Calculated properties

Within r2SCAN, tetragonal PtFeW₂ [P4/mmm] is found to have a Fermi-level density of states of 0.47 per eV per atom.

Within r2SCAN, orthorhombic AlIn₂Pd₅ [Pbam] is found to have a 4d-projected local density of states at the Fermi level per eV per palladium atom of 0.25, a 5s-projected local density of states at the Fermi level per eV per indium atom of 0.038, a 5p-projected local density of states at the Fermi level per eV per indium atom of 0.43 and a 3p-projected local density of states at the Fermi level per eV per aluminum atom of 0.22.

Within r2SCAN+rVV10, trigonal Rb₆O₂Se [P31m] is found to have a basal-plane hole effective mass of 18 m0 and a hole effective mass along the c axis of 19 m0.

Within r2SCAN+rVV10, orthorhombic ZnGdKTe₃ [Cmcm] is found to have a Gd-projected spin moment magnitude from a calculation with spin-orbit coupling of 6.99 Bohr magnetons.

orthorhombic Al₅O₃N₃ [Pmm2] was studied in r2SCAN, where its VB1–VB2 splitting equals 0.51 eV.

triclinic C₁₀H₈Cu₃I₃N₂S [P-1] was studied in r2SCAN+rVV10, where its hole effective mass along [1−10] equals 2.5 m0.

Within r2SCAN+rVV10, monoclinic VKRbSeS₂ [C2/m] is found to have an electric field gradient Vzz at Se of -3.70 ×10²¹ V/m² and an EFG asymmetry parameter η at the Se site of 0.31.

Ba6GaI5 [C2/m] was studied in r2SCAN+rVV10, where its mean atomic volume equals 42.7 Å^3/atom.

orthorhombic Ga₉Fe₂Y₃ [Immm] was studied in r2SCAN, where its 4d-projected local density of states at the Fermi level per eV per yttrium atom equals 0.42, its 3d-projected local density of states at the Fermi level per eV per iron atom equals 0.64, its 4s-projected local density of states at the Fermi level per eV per gallium atom equals 0.025 and its 4p-projected local density of states at the Fermi level per eV per gallium atom equals 0.15.

monoclinic CrSr₂O₄ [P2₁/m] was studied in r2SCAN+U, where its mh* (3° from a) equals 2.6 m0, its hole eff. mass (b direction) equals 4.9 m0 and its hole effective mass at 3° from the normal to the ab plane equals 41 m0.

triclinic C₁₅H₁₄F₂N₂Si [P-1] was studied in r2SCAN+rVV10, where its distance to the convex hull equals 262 meV/atom, its cohesive energy per atom equals 5.05 eV per atom and its mass density equals 1.49 g cm⁻³.

tetragonal Fe₃Ti₂ [I4/mmm] was studied in r2SCAN, where its formation enthalpy equals -0.16 eV per atom.

Fr3NdSb2O6 [P-3m1] was studied in r2SCAN shifted to the HSE06 gap, where its long-wavelength refractive index equals 1.91, its high-frequency dielectric constant ε∞ equals 3.66, its index of refraction at 589 nm equals 1.97, its birefringence Δn at long wavelengths equals 0.069, its birefringence Δn at 589 nm equals 0.082 and its Abbe number Vd equals 22.

tetragonal Ag₂Cu₇ [I4/mmm] was studied in r2SCAN, where its bare Drude plasma energy equals 8.71 eV, its lowest principal unscreened plasma frequency equals 8.18 eV, its Q_LSP (−ε′/ε″) at 633 nm equals 1.7, its solar absorptance of an opaque sample equals 18 %, its T_vis of a 10 nm film equals 41 % and its width of the hyperbolic frequency range equals 0.00 eV.

Within r2SCAN, orthorhombic barium zinc fluoride [Pnma] is found to have an electric field gradient Vzz at Ba of -8.40 ×10²¹ V/m², an EFG asymmetry parameter η at the Ba site of 0.90, a magnitude of the Ba quadrupole coupling constant of 47.9 MHz, a Ba NQR frequency ν_NQR (highest line) of 27.0 MHz, an electric field gradient Vzz at Zn of -4.15 ×10²¹ V/m² and an EFG asymmetry parameter η at the Zn site of 0.94.

Within r2SCAN+rVV10, monoclinic FrSbCl₆ [C2/c] is found to have an electron effective mass perpendicular to the bc plane of 1.3 m0, a b-axis electron effective mass of 2.8 m0 and an electron effective mass along c of 4.0 m0.